Computed values

Within DFT-HSE06, C replacing N in c-BN (charge 0, spin 1/2, about C3v symmetry, nucleus: B with 3 N at 1.53 to 1.54 Å and 1 C at 1.74 Å, 1.74 Å from the atom with the most spin) (remark: in a test radical the isotropic part was over 25% off the all-electron value) is found to have an isotropic hyperfine parameter a for ¹¹B of 30.2 MHz and a dipolar hyperfine coupling T of ¹¹B (A∥ = a_iso + 2T) of 17.7 MHz.